Calculated properties

Task: estimate the r2SCAN+U result for NiCuGe₂O₆ (C2/c, no. 15).
Answer: energy separation to the next valence band of the same spin 0.00 eV

Task: estimate the r2SCAN result for Sn₃PtPd₄La₂ (P-4m2, no. 115).
Answer: ε2 at 0.5 eV excluding the intraband (Drude) term 62, ε2 at 0.75 eV excluding the intraband (Drude) term 46, ε2 at 1 eV excluding the intraband (Drude) term 28, ε2 at 1.25 eV excluding the intraband (Drude) term 19, ε2 at 1.5 eV excluding the intraband (Drude) term 16 and ε2 at 2 eV excluding the intraband (Drude) term 13

Task: estimate the r2SCAN result for Bi₂SnPd₇As₂ (I4/mmm, no. 139).
Answer: electric field gradient Vzz at Sn 1.96 ×10²¹ V/m², tin electric field gradient (EFG) asymmetry parameter 0.09, electric field gradient Vzz at Bi -10.8 ×10²¹ V/m², bismuth electric field gradient (EFG) asymmetry parameter 0.05, magnitude of the Bi quadrupole coupling constant 111 MHz and frequency of the uppermost Bi NQR line 18.4 MHz

Task: estimate the r2SCAN result for FePd5Al2 (Pbam).
Answer: electric field gradient Vzz at Fe 2.53 ×10²¹ V/m², iron electric field gradient (EFG) asymmetry parameter 0.86, electric field gradient Vzz at Al 0.67 ×10²¹ V/m², aluminum electric field gradient (EFG) asymmetry parameter 0.20, magnitude of the Al quadrupole coupling constant 2.39 MHz and frequency of the uppermost Al NQR line 0.712 MHz

Q: What does r2SCAN give for In₅Cu₂Ca (Immm, no. 71)?
A: The free-carrier plasma frequency is 5.08 eV, the rms Fermi velocity ⟨v_F²⟩^(1/2) is 9.21 ×10⁵ m/s, the electrical resistivity times electron MFP is 18.3 ×10⁻¹⁶ Ω m², the minimum plasma frequency is 4.41 eV, the maximum plasma energy ħω_p is 5.98 eV and the ρλ product along the best axis is 13.6 ×10⁻¹⁶ Ω m².

Task: estimate the r2SCAN result for Ga₄Cu₄Y₃ (Immm, no. 71).
Answer: ε2 at 3 eV excluding the intraband (Drude) term 12 and ε2 at 5 eV excluding the intraband (Drude) term 9.3

Task: estimate the r2SCAN result for Sn₄AuPt₂ (R-3m, no. 166).
Answer: elastic tensor component C11 144 GPa, elastic tensor component C12 90.7 GPa, elastic tensor component C13 69.8 GPa, elastic tensor component C33 199 GPa, elastic tensor component C44 21.0 GPa and elastic tensor component C14 -7.2 GPa

Task: estimate the r2SCAN result for NiAg₂Ba₂O₂Se₂ (I4/mmm, no. 139).
Answer: energy separation to the next valence band of the same spin 0.00 eV

Task: estimate the r2SCAN+U result for Fe7O8 (P-1).
Answer: elastic tensor component C11 270 GPa, elastic tensor component C12 114 GPa, elastic tensor component C13 110 GPa, elastic tensor component C22 248 GPa, elastic tensor component C23 107 GPa and elastic tensor component C33 233 GPa

Q: What does r2SCAN+rVV10 give for BiY₆P₂Te₃ (C2/m, no. 12)?
A: The free-carrier plasma frequency is 2.36 eV, the rms Fermi velocity ⟨v_F²⟩^(1/2) is 4.60 ×10⁵ m/s, the electrical resistivity times electron MFP is 43.5 ×10⁻¹⁶ Ω m², the minimum plasma frequency is 1.94 eV, the maximum plasma energy ħω_p is 2.96 eV and the ρλ product along the best axis is 27.1 ×10⁻¹⁶ Ω m².

Q: What does r2SCAN give for In₄Mg₄Ca₃ (Immm, no. 71)?
A: The absorption cross section per unit volume of a small sphere in water from 400 to 700 nm is 16 μm²/μm³ and the absorption cross section per unit volume of a small sphere in water from 700 to 1350 nm is 6.1 μm²/μm³.

Q: What does r2SCAN give for MnAgIO₆ (P312, no. 149)?
A: The n-type DOS effective mass is 0.88 m₀, the effective density of states in the conduction band at 300 K is 2.1e+19 cm^-3, the ΔE to next CB (same spin) is 0.59 eV, the hole effective mass is 1.5 m₀, the density-of-states mass md* for holes is 2.4 m₀ and the valence-band effective DOS at 300 K is 9.4e+19 cm^-3.

Task: estimate the r2SCAN+rVV10 result for NbTe2 (Fmm2).
Answer: electronic DOS at the Fermi energy 0.38 per eV per atom

Q: What does r2SCAN give for Ga₆Yb (P4/nbm, no. 125)?
A: The cell volume per atom is 19 Å³ per atom.

Task: estimate the r2SCAN result for AlZnY₂ (P4/mmm, no. 123) (remark: metallic, and in good metals electrons carry most of the heat).
Answer: electronic heat conductivity λe at 300 K by the Wiedemann–Franz–Lorenz law 22 W/(m·K), Pugh ratio (K/G) 1.52, longitudinal sound velocity vL 5.06 km s⁻¹, S-wave velocity VS 3.00 km s⁻¹, average acoustic velocity 3.32 km s⁻¹, Debye temperature θD 347 K and κL,min 0.76 W/(m·K)

Task: estimate the r2SCAN+U result for PuNpY₂O₈ (P-1, no. 2).
Answer: total magnetic moment per atom 0.4 μ_B/atom

Q: What does r2SCAN+U give for NiCuF₆ (R-3, no. 148)?
A: The mean Bader basin volume V_Bader of Cu is 6.9 Å^3, the mean Bader basin volume V_Bader of Ni is 7.0 Å^3 and the mean Bader basin volume V_Bader of F is 12.7 Å^3.

Task: estimate the r2SCAN result for Pd₃MnSr₂Sb₄ (P-4m2, no. 115).
Answer: 5p-projected electron count per Sb site in the occupied bands 3.9 and centre of gravity of the occupied Sb 5p states with respect to the Fermi energy -3.19 eV

Task: estimate the GW (G0W0@r2SCAN) result for Bi₂SrB₄O₁₀ (P-1, no. 2).
Answer: calculated band gap 5.8 eV

Task: estimate the r2SCAN+rVV10 result for C9H12O3 (P-1).
Answer: n-type DOS effective mass 5.5 m₀, effective density of states in the conduction band at 300 K 3.3e+20 cm^-3, energy separation to the next conduction band 0.22 eV, hole effective mass 5.7 m₀, density-of-states mass md* for holes 7.2 m₀ and valence-band effective DOS at 300 K 4.8e+20 cm^-3

Q: What does r2SCAN give for Rh₄Ca₃Ge₄ (Immm, no. 71)?
A: The mean Bader effective charge QB of Ca is 1.43 e, the mean Bader effective charge QB of Rh is -0.85 e and the mean Bader effective charge QB of Ge is -0.22 e.

Q: What does r2SCAN give for InRh₂Gd (P4/mmm, no. 123)?
A: The gadolinium 5d density of states at the Fermi energy per eV per gadolinium atom is 0.085, the gadolinium 4f density of states at the Fermi energy per eV per gadolinium atom is 0.009, the rhodium 4d density of states at the Fermi energy per eV per rhodium atom is 0.13, the indium 5s density of states at the Fermi energy per eV per indium atom is 0.075 and the indium 5p density of states at the Fermi energy per eV per indium atom is 0.20.

Task: estimate the r2SCAN result for Sn₃Ni₂Sr₃ (C2/m, no. 12).
Answer: R at λ = 450 nm 40 %, R at λ = 550 nm 48 %, R at λ = 633 nm 56 % and R at λ = 650 nm 56 %

Q: What does r2SCAN + SOC give for C12H10BiCl3N2 (P-1)?
A: The valence-band spin-splitting energy is 0.00 meV, the spin-splitting parameter α of the valence band is 0.00 eV Å, the SOC-induced conduction-band spin splitting is 0.00 meV and the CB spin-splitting coefficient α is 0.00 eV Å.

Task: estimate the r2SCAN result for Cu₅GeP (P4/mmm, no. 123).
Answer: 3p-projected electron count per P site in the occupied bands 4.3 and centre of gravity of the occupied P 3p states with respect to the Fermi energy -5.00 eV

Task: estimate the r2SCAN result for Mg3Ru2PtSn3 (P-62m).
Answer: electric field gradient Vzz at Mg -1.25 ×10²¹ V/m², magnesium electric field gradient (EFG) asymmetry parameter 0.66, magnitude of the Mg quadrupole coupling constant 6.02 MHz, frequency of the uppermost Mg NQR line 1.69 MHz, electric field gradient Vzz at Ru 6.12 ×10²¹ V/m² and ruthenium electric field gradient (EFG) asymmetry parameter 0.00

Q: What does r2SCAN shifted to the HSE06 gap + SOC give for PaF5 (I4/m)?
A: The index of refraction at 589 nm for light polarized perpendicular to the c-axis is 1.61 and the refractive index along the c axis at 589 nm is 1.52.

Task: estimate the r2SCAN result for Cs6Bi4O9 (P-1).
Answer: hole effective mass at 2° from the a axis 9.2 m₀

Q: What does r2SCAN give for Sn₃La₄Sr₂O₂ (I4/mmm, no. 139)?
A: The calculated band gap is 0.0 eV.

Q: What does r2SCAN+rVV10 shifted to the HSE06 gap give for GdCs₃O₃ (C2/m, no. 12)?
A: The absorption threshold for vertical transitions at α = 1 μm⁻¹ is 3.90 eV, the calculated absorption onset relative to the band gap is 0.38 eV, the absorption threshold for vertical transitions at α = 10 μm⁻¹ is 5.09 eV, the coefficient of direct absorption for 589 nm light is 0.00 per μm and the ideal PCE at 0.5 μm absorber thickness (direct transitions only) is 0.1 %.

Task: estimate the r2SCAN result for PdCo₂V₂ (P4/mbm, no. 127).
Answer: electronic DOS at the Fermi energy 0.67 per eV per atom

Task: estimate the r2SCAN+rVV10 result for PbTl₄Se₃ (P4/ncc, no. 130).
Answer: 6s-projected electron count per Tl site in the occupied bands 1.7, VBM-referenced center of mass of the occupied Tl 6s partial DOS -5.16 eV, 6p-projected electron count per Tl site in the occupied bands 1.2, 6s-projected electron count per Pb site in the occupied bands 1.9, VBM-referenced center of mass of the occupied Pb 6s partial DOS -7.92 eV and 6p-projected electron count per Pb site in the occupied bands 1.6